DFT results

LiSCN (space group Pnma); r2SCAN+rVV10; r.m.s. amplitude of vibration of lithium parallel to the a axis at 298 K: 0.154 Å; root-mean-square displacement of lithium atoms along b at 298 K: 0.179 Å; rms vibrational amplitude of lithium in the c direction at 298 K: 0.161 Å; r.m.s. amplitude of vibration of carbon parallel to the a axis at 298 K: 0.119 Å; root-mean-square displacement of carbon atoms along b at 298 K: 0.129 Å; rms vibrational amplitude of carbon in the c direction at 298 K: 0.113 Å
cubic TiRb2F6, electrons in the conduction band; HSE06 + SOC (remark: The electrons are so heavy that they may hop rather than move in bands, which the calculation assumes); maximum S²σ/τ at room temperature: 5.4 ×10¹⁰ W/(m K² s); maximum S²σ/τ at 600 K: 3.4 ×10¹⁰ W/(m K² s); maximum S²σ/τ at 900 K: 2.4 ×10¹⁰ W/(m K² s)